Simulation summary

PBEsol gives rhombohedral In<sub>3</sub>Al<sub>2</sub>NAs<sub>4</sub>(010) (R3m, rhombohedral) (8.1 Å film) a valence band maximum below the vacuum level of 5.18 eV.
MACE-MPA-0 (machine-learned potential) predicts that cubic ZrV intermetallic (Pm-3m, cubic) has a V/N of 18.5 Å^3/atom.